DFT results

scalar-relativistic CCSD(T) run on free pair of neutral potassium and ruthenium atoms, lowest electronic state found, relative to the separated-atom limit (remark: not checked against measurements) finished: pair potential V(r) at r = 0.7 Å = 517.2 eV, pair potential V(r) at r = 0.8 Å = 306.6 eV, pair potential V(r) at r = 0.9 Å = 184.3 eV, pair potential V(r) at r = 1 Å = 114.5 eV, pair potential V(r) at r = 1.1 Å = 73.33 eV, pair potential V(r) at r = 1.2 Å = 47.55 eV
transition-state theory on rev-vdW-DF2//r2SCAN+rVV10 run on NH2/NH-terminated amorphous Si3N4 (4.3 NH2/nm², 4.3 NH/nm²), reaction Mo(MeCp)(CO)2(NO) → Mo(MeCp)(CO)(NO)* + CO (Mo(MeCp)(CO)2(NO) = dicarbonyl(methylcyclopentadienyl)(nitrosyl)molybdenum) at a full inhibitor layer of acetylacetone (enol) (bound by Hacac + NH2* → C5H7O2* + NH3; 3.4 per nm²), less one molecule per cell,, supercell area 1.16 nm², p_gas = 10 Pa (remark: not checked against measurements; an unconfirmed saddle; its edge-sharing tetrahedra may be unusually reactive; one patch of a glass that a learned potential made; the slab has a lower form; with estimated vibrations) finished: lg(k/s⁻¹) for the reaction starting from the adsorbed state, 250 °C = -11.9
RPBE run on a single Mo adatom on two layers of pseudomorphic Mo on W(110) (remark: not checked against measurements; the added element's arrangement is assumed) finished: adatom migration barrier for hopping in the most favourable direction = 0.595 eV
HSE06 run on H_i defect in amorphous In-Ga-Zn oxide, cation ratio In:Ga:Zn = 2:2:1, average of 3 sites, each surrounded by 1 Ga + 1 Zn (remark: a learned potential made the glass; not checked against measurements; in r2SCAN it would probably ionise first at some sites) finished: lowest E_m for one H jump from metal to metal, charge -1 = 0.62 eV
PBEsol run on antiperovskite Ni3InN, after r2SCAN structural relaxation finished: ρ₀λ product (constant mean free path approximation) = 19.9 ×10⁻¹⁶ Ω m²
transition-state theory on rev-vdW-DF2//r2SCAN+rVV10 run on bare Co(0001) surface, reaction [C2H5O]* + HfCl4 → Cl* + [C2H5O]HfCl3 at a full inhibitor layer of ethanol (bound by EtOH → C2H5O* + ½ H2; 5.4 per nm²), less one molecule per cell,, supercell area 1.47 nm², p_gas = 10 Pa (remark: not checked against measurements; from a constrained structure, not a true saddle; other bonds change too; the reference layer relaxed to a lower form; the top may be a constrained point on the way into the layer; with estimated vibrations) finished: log10 of the rate constant of the reverse reaction in s⁻¹ at 250 °C = -3.2
r2SCAN+rVV10//rev-vdW-DF2 run on COOH* → CO* + OH* on Al-terminated Al3Ti(110) (remark: the same calculation in rev-vdW-DF2 missed its lab check) finished: E_TS − E_IS, with the adsorbed reactant as initial state = 0.37 eV
LAK on r2SCAN geometries run on amorphous InGaZnO4 (cooled at 3 K/ps), O atom (bonded to 1 In, 1 Ga and 2 Zn; to 1 Ga and 2 Zn without the defect; 3.85 Å from the defect) at an O vacancy (charge +2; the missing O was bonded to 3 Ga; nearest metals Ga at 1.7 Å, Ga at 2.1 Å, Ga at 2.7 Å, Ga at 2.7 Å and In at 3.3 Å) (remark: such values missed their lab check; a learned potential made the glass; includes a lasting rearrangement of the glass) finished: ¹⁷O QCC (C_Q) = 2.54 MHz
RPBE on r2SCAN+rVV10 geometries run on shorted thin-film capacitor of wurtzite-structured GaN(0001) with Ta-terminated TaC(111) as top and bottom electrodes, 8 cation planes across the film, misfit taken up by straining the rock-salt TaC, single-domain configuration (remark: not checked against measurements; an interface reacted; a band edge is near the Fermi level in r2SCAN+rVV10, so carriers may spill into the film) finished: internal electric field along the film normal (positive along the polarization) = -1.9 MV/cm
RPBE on r2SCAN+rVV10 geometries run on shorted Hf0.5Zr0.5O2-based FeCAP (Pca21 phase, (001) orientation) with MoSi2(001) electrodes terminated by silicon, 8 cation planes thick, ordered alloy, tetragonal MoSi2 strained to fit the film, abrupt single-domain model, polarization counted from cubic fluorite, polarized from bottom to top, with one O vacancy in the outermost layer at the top interface, one per 53 Å², neutral cell (remark: not checked against measurements) finished: defect formation energy of the vacancy (chemical potential from O2 at 0 K, no correction applied) = 3.94 eV
r2SCAN + a Boltzmann size-effect model run on A15 Mo3Si, (001) single crystal, in-plane transport perpendicular to [100], fully diffuse surface scattering (p = 0) (remark: not checked against measurements; its bulk resistivity comes from a calculation that missed its lab check) finished: electrical resistivity at T = 295 K for a square cross-section interconnect line with 5 nm width = 33.4 micro-ohm cm, electrical resistivity at T = 295 K for a square cross-section interconnect line with 10 nm width = 22.9 micro-ohm cm, electrical resistivity at T = 295 K for a square cross-section interconnect line with 20 nm width = 17.6 micro-ohm cm
rev-vdW-DF2 run on CH3N(CH3)CHC(CH3)(O)O/Cu(111) finished: shortest adsorbate-to-substrate O–Cu bond distance = 2.00 angstrom, maximum C-N bond length within the adsorbate = 1.46 angstrom, maximum C-C bond length within the adsorbate = 1.54 angstrom, C–O bond length in the adsorbate = 1.41 angstrom
r2SCAN ΔSCF on r2SCAN+rVV10 geometries run on Ir(111) slab with a p(2×2) array of O adatoms in threefold fcc positions (¼ monolayer), Si atom (bonded to H and 3 Cl, and to O and Ir of the surface) of intact adsorbed SiHCl3, surface coverage 0.98 nm⁻² (remark: not checked against measurements; partly dissociated, with a bond stretched by over 18%; at best metastable, as a reacted form is lower) finished: Si 2p3/2 core-level shift relative to Si bonded to H and 3 Cl in gas-phase SiHCl3, with the work function of the adsorbate-free surface added = -2.78 eV, initial-state part of the Si 2p3/2 shift (relative to Si bonded to H and 3 Cl in gaseous SiHCl3, after adding the adsorbate-free surface's work function) = 0.11 eV, final-state (screening) part of the Si 2p3/2 shift (relative to Si bonded to H and 3 Cl in gaseous SiHCl3, after adding the adsorbate-free surface's work function) = -2.89 eV
LDA run on perovskite SrTiO3 with 3 Ba for Sr in 4 formula units, lowest arrangement found, (111) film at +2% biaxial strain, space group Pm, pseudocubic axes a ≤ b ≤ c, single domain at 0 K and fixed strain (remark: the same calculation in r2SCAN+rVV10 missed its lab check; for one orientation of the dopants; the cell is polar, so this may be a frozen ferroelectric's response; omits the quantum motion that keeps real SrTiO3 non-polar) finished: mean static dielectric constant ε_0 = 64.2, out-of-plane static dielectric constant = 58.9, ε_a(0) = 54.8, static relative permittivity along the b axis = 68.9, static ε_r along c = 68.9
scalar-relativistic CCSD(T) run on free pair of neutral boron and lanthanum atoms, lowest electronic state found, relative to the separated-atom limit (remark: not checked against measurements) finished: pair potential V(r) at r = 0.15 Å = 9266.6 eV, pair potential V(r) at r = 0.2 Å = 5351.7 eV, pair potential V(r) at r = 0.25 Å = 3310.4 eV, pair potential V(r) at r = 0.3 Å = 2178.3 eV, pair potential V(r) at r = 0.35 Å = 1514.4 eV, pair potential V(r) at r = 0.4 Å = 1095.2 eV
ωB97M-V//r2SCAN+rVV10 run on methylated a-SiO2 (SiOCH model) with 2.8 Si-CH3 and 1.4 OH per nm², tetraisopropoxohafnium adsorbed, cell footprint 1.45 nm² (remark: not checked against measurements; one patch of a glass that a learned potential made; the slab may have a lower form) finished: molecular E_ads, negative for exothermic adsorption = -1.57 eV
ωB97M-V//ωB97X-D3(BJ) run on gaseous ReCl5, name: rhenium pentachloride (remark: not checked against measurements) finished: adiabatic ionisation potential (AIP) = 9.64 eV, vertical electron affinity (VEA) = 3.48 eV, adiabatic electron affinity = 4.06 eV
transition-state theory on r2SCAN+rVV10 run on non-crystalline Ta2O5 with 4.7 surface OH groups per square nanometer, reaction MoCl5 → MoCl4* + Cl* (with one of the surface's O pulled off it and onto the Mo in the product's settled form), supercell area 1.27 nm², p_gas = 10 Pa (remark: this method missed its lab check on sticking probabilities; a higher saddle may lie on the way; an upper limit; includes a surface proton's move; no saddle was found; one patch of a glass that a learned potential made; other bonds change too; the slab has a lower form) finished: log10 of the net rate per site in s⁻¹ at 150 °C, ignoring competing reactions = 4.2, log10 of the net rate per site in s⁻¹ at 250 °C, ignoring competing reactions = 4.1, log10 of the net rate per site in s⁻¹ at 350 °C, ignoring competing reactions = 4.1, log10 of the net rate per site in s⁻¹ at 450 °C, ignoring competing reactions = 4.0
ωB97M-V without VV10//ωB97X-D3(BJ) run on gaseous Te(iPr), name: isopropyltellurium (remark: a structure keeps a stray imaginary mode) finished: μ = 1.59 D
TASK on r2SCAN geometries run on InGaZnO4 (R3m) with W on 6.25% of the In sites (7.7×10²⁰ cm⁻³), crystal with Ga and Zn in separate layers, periodic array of neutral dopants, at the undoped r2SCAN lattice, site symmetry 3m, no spin-orbit coupling (remark: not checked against measurements; dopant states pin the Fermi level, so the carrier count is an estimate) finished: Fermi level position with respect to the conduction band edge (E_F − E_c) = 0.442 eV
HSE06 (partly with r2SCAN force constants) + T-matrix and Boltzmann transport run on cubic In2O3, Al-for-In substitution, S6 site of the In sublattice, no net charge, 1x10^20 defects per cm^3 (remark: the same calculation in r2SCAN missed its lab check) finished: lattice thermal conductivity at 300 K with defect scattering from the mass difference only = 12.3 W/(m·K), LTC at 300 K with the defect modelled solely by changes in interatomic force constants = 12.5 W/(m·K)
r²SCAN run on Si [Fd-3m], brittle cleavage along a (100) sheet of Ge solutes occupying Si lattice sites, Ge at the cleaved surface after relaxation, Ge areal density 1.69 nm⁻², i.e. 1 per 4 in-plane primitive cells, uncharged cell, interlayer spacing 1.36 Å at the cut (remark: may be a surface state) finished: ionization potential (IP) of the highest occupied state for the Ge-decorated surface = 5.17 eV
B2GP-PLYP-D3(BJ)//ωB97X-D3(BJ) run on gaseous ZrOF2, name: difluorooxozirconium (remark: not checked against measurements) finished: ionisation energy (vertical) = 11.61 eV, adiabatic ionisation potential (AIP) = 10.69 eV, vertical electron affinity (VEA) = 1.46 eV, adiabatic electron affinity = 1.62 eV, first VDE of the corresponding monoanion = 1.69 eV
rev-vdW-DF2 run on CH3NCH adsorbed on N/Ti-terminated TiN(100) finished: shortest adsorbate-to-substrate C–Ti bond distance = 2.24 angstrom, shortest adsorbate-to-substrate N–Ti bond distance = 2.22 angstrom, maximum C-H bond length within the adsorbate = 1.12 angstrom, maximum C-N bond length within the adsorbate = 1.46 angstrom